Formula & Case & Functional & Remark & Result \\
\hline
gaseous BMe2(NC4H8)⁺ & doublet, cation of: dimethyl(pyrrolidino)borane & ωB97X-D3(BJ) & - & boron–carbon distance (centre to ligand) 1.554 Å; B-N internuclear distance 1.506 Å; θ(C–B–C) 127 degrees; C-B-N bond angle 117 degrees \\
a-InZnO (In:Zn = 2:1) & O atom (bonded to 4 In; 3.68 Å from the defect) at an O vacancy holding one H (charge +1; as H on metal; the missing O was bonded to 2 In and 1 Zn; nearest metals Zn at 1.8 Å, In at 2.1 Å, In at 2.6 Å, In at 3.7 Å and Zn at 3.8 Å) & r²SCAN & such values missed their lab check; a learned potential made the glass; includes a lasting rearrangement of the glass; the sign means little, as η is near 1 & C_Q(¹⁷O) 1.97 MHz; asymmetry parameter η of the electric field gradient tensor 0.98 \\
adsorbate-free InSb(110) & reaction Ga(CH3)3(g) → Ga(CH3)2* + CH3* (dissociative adsorption; Ga(CH3)2 goes to the Sb atom and CH3 to the In atom) at two bonded surface atoms (bare In and bare Sb), 1.80 nm² cell & ωB97M-V//r2SCAN+rVV10 & r2SCAN+rVV10 missed its lab check on barriers & forward reaction barrier from the adsorbed state 0.26 eV; transition state energy with respect to the isolated reactants -0.45 eV; energy barrier of the reverse step 0.58 eV; maximum uphill energy along the reaction pathway, from any state to any later one 0.26 eV \\
polar orthorhombic (Pca21) Hf0.5Zr0.5O2 with Sr on 3.12% of the cation sites and compensating vacancies on 1.56% of the O sites & clamped to the polar phase's (111) plane at +1% biaxial strain, in its own lowest orientation, one quasi-random Zr16Hf15SrO63 cell & LDA & not checked against measurements & calculated electronic band gap (counting any defect levels) 3.55 eV \\
amorphous SiO$_2$ with a surface OH density of 4.1 nm⁻² & band of the torsion of CH3 bonded to C (mixed with the Hf-N stretch of N bonded to two C and Hf; one mode per cell) at the reacting site before the step (O)2Hf(NEtMe)2* + H2O → (O)2Hf(NEtMe)(OH)* + HNEtMe (earlier: Hf(NEtMe)4 binds at O-H and loses NEtMe as HNEtMe, then the grafted group loses NEtMe as HNEtMe to another O-H), 1.5 nm² cell & rev-vdW-DF2 & not checked against measurements; one small patch, and a learned potential made the glass; less sure, as it couples to atoms that were held & infrared band strength per cell for out-of-plane polarisation 0.5 km/mol \\
gaseous MnH(CO)2 & name: dicarbonylhydridomanganese & binary-encounter-Bethe (BEB) theory on G0W0 levels//ωB97X-D3(BJ) & not checked against measurements; a ground state's spin is unsure & total electron impact ionisation cross-section at 8 eV 0.112 Å²; total electron impact ionisation cross-section at 10 eV 0.434 Å²; total electron impact ionisation cross-section at 12 eV 1.01 Å²; total electron impact ionisation cross-section at 15 eV 1.87 Å²; total electron impact ionisation cross-section at 20 eV 3.67 Å²; total electron impact ionisation cross-section at 30 eV 6.73 Å² \\
amorphous In-Ga-Zn oxide (In:Ga:Zn = 1:4:1) & Ga atom (with a share of the trapped electrons; neighbours O at 1.83, 1.88 and 1.94 Å; nearest metal Zn at 2.40 Å; 1.74 Å from the defect) at an O vacancy (charge 0; the missing O was bonded to 1 Ga and 2 Zn; nearest metals Zn at 1.5 Å, Ga at 1.7 Å, Zn at 1.9 Å, Ga at 3.2 Å and In at 3.6 Å) & r²SCAN & a learned potential made the glass; includes a lasting rearrangement of the glass & sphere-projected s population difference for the same atom (defective minus defect-free) 0.08 \\
P substituting for Al at the coincidence interface of RuAl(110) with N-terminated TiN(111) & substituting on the most open Al site, one solute atom per 1.64 nm², matched at 13:21 surface cells, rotated by 11.3°, TiN strained by 1.7% and -1.2% & r²SCAN & not checked against measurements; an idealized interface, with no sites tried inside the TiN & bulk-to-segregation-site energy difference for the solute, substitutional in bulk RuAl as reference (negative = exothermic segregation) 0.36 eV \\